DFT results

According to PBE+D3(BJ), a free-standing 2D crystal of ScSbSe2Te (two layers, turned 180°, Te over Se) has an a-axis lattice constant of 3.979 angstrom, a mean distance to the closest neighbouring atom of 2.799 angstrom, a thickness d from the bottommost to the topmost atom of 17.16 angstrom and an interlayer separation d (center to center) of 10.39 angstrom. According to PBE, a free-standing 2D crystal of platinum sulfide (PtS2) (two layers, parallel, S over a deeper S) has a computed direct gap Eg,dir of 1.224 eV. At the PBEsol level, tetragonal WMoGe2Si2 [P4mm] (1 + 1 superlattice) shows a DOS near EF (about ±0.4 eV) of 0.180 states/eV per atom. According to PBE, anatase TiO2 [I41/amd] has an a-axis lattice constant of 3.798 angstrom, a lattice parameter c of 9.705 angstrom, a volumetric mass density of 3.790 g/cm³, a mean distance to the closest neighbouring atom of 1.946 angstrom and an average bond length from Ti to its 6 closest atoms of 1.964 angstrom. In the lab, TiO2 (I41/amd) shows a = 3.784, c = 9.507 Å (anatase) and a density of 3.894 g/cm³ (anatase, 298 K, X-ray density from lattice parameters). According to r²SCAN, monoclinic W2NbTaC2N2 [Pm] (2 + 2 superlattice) has a DOS near EF (about ±0.4 eV) of 0.114 states/eV per atom. According to PBEsol+D3, a free-standing 2D crystal of cadmium chloride (CdCl2) (two layers, turned 180°, Cl over Cl) has a computed band gap of 3.73 eV. According to HSE06@PBE, a free-standing 2D crystal of tin selenide (SnSe2) (two layers, turned 180°, Se over Se) has a computed band gap of 1.33 eV. At the LDA level, SnPbSSe [Pm] (2 + 2 superlattice) shows a mean atomic volume of 25.1 A^3/atom. At the PBE+D3(BJ) level, a free-standing 2D crystal of molybdenum selenide (MoSe2) shows an EA of 3.74 eV. According to r2SCAN+D3(BJ), a free-standing 2D crystal of gallium sulfide (GaS) (two layers, turned 180°, S over a hollow) has an EA of 3.83 eV. At the r2SCAN+D3(BJ) level, a free-standing 2D crystal of SiSSe (two layers, turned 180°, Se over Se) (remark: doubtful) shows an ionisation energy of 6.28 eV. At the PET-OMAD-S (machine-learned potential) level, NbReP2 [Pmm2] shows an incompressibility of 213 GPa.